Simulation summary

F2Hg3S2 (I213), mobile electrons
functional: HSE06 + spin-orbit coupling
Seebeck coefficient at 900 K (doping 1e+18 per cm³): -501 μV/K
Seebeck coefficient at 900 K (doping 1e+19 per cm³): -305 μV/K
Seebeck coefficient at 900 K (doping 1e+20 per cm³): -131 μV/K

Ba3O9Ta2Zn (P-3m1), mobile electrons
functional: r2SCAN + spin-orbit coupling
Seebeck coefficient at 900 K (doping 1e+18 per cm³): -727 μV/K
Seebeck coefficient at 900 K (doping 1e+19 per cm³): -530 μV/K
Seebeck coefficient at 900 K (doping 1e+20 per cm³): -338 μV/K
Seebeck coefficient at 900 K (doping 1e+21 per cm³): -175 μV/K

Ca2O8Pt3 (R-3m), holes in the valence band
functional: HSE06 + spin-orbit coupling
Seebeck coefficient at 900 K (doping 1e+18 per cm³): 773 μV/K
Seebeck coefficient at 900 K (doping 1e+19 per cm³): 574 μV/K
Seebeck coefficient at 900 K (doping 1e+20 per cm³): 376 μV/K
Seebeck coefficient at 900 K (doping 1e+21 per cm³): 181 μV/K

Be2MgN2 (P-3m1), holes in the valence band
functional: r2SCAN + spin-orbit coupling
Seebeck coefficient at 900 K (doping 1e+18 per cm³): 751 μV/K
Seebeck coefficient at 900 K (doping 1e+19 per cm³): 553 μV/K
Seebeck coefficient at 900 K (doping 1e+20 per cm³): 356 μV/K
Seebeck coefficient at 900 K (doping 1e+21 per cm³): 175 μV/K

Ba4O3 (P-43m), holes in the valence band
functional: HSE06 + spin-orbit coupling
Seebeck coefficient at 900 K (doping 1e+18 per cm³): -55 μV/K
Seebeck coefficient at 900 K (doping 1e+19 per cm³): 43 μV/K
Seebeck coefficient at 900 K (doping 1e+20 per cm³): 275 μV/K
Seebeck coefficient at 900 K (doping 1e+21 per cm³): 129 μV/K

GeKLaS4 (P21), mobile electrons
functional: r2SCAN + spin-orbit coupling
Seebeck coefficient at 900 K (doping 1e+18 per cm³): -702 μV/K
Seebeck coefficient at 900 K (doping 1e+19 per cm³): -504 μV/K
Seebeck coefficient at 900 K (doping 1e+20 per cm³): -306 μV/K
Seebeck coefficient at 900 K (doping 1e+21 per cm³): -114 μV/K

AgAlTe2 (I-42d), electrons
functional: r2SCAN + spin-orbit coupling
Seebeck coefficient at 900 K (doping 1e+18 per cm³): -414 μV/K
Seebeck coefficient at 900 K (doping 1e+19 per cm³): -231 μV/K
Seebeck coefficient at 900 K (doping 1e+20 per cm³): -139 μV/K

As2Mg2Sr (P-3m1), mobile electrons
functional: r2SCAN + spin-orbit coupling
Seebeck coefficient at 900 K (doping 1e+18 per cm³): -670 μV/K
Seebeck coefficient at 900 K (doping 1e+19 per cm³): -472 μV/K
Seebeck coefficient at 900 K (doping 1e+20 per cm³): -277 μV/K
Seebeck coefficient at 900 K (doping 1e+21 per cm³): -102 μV/K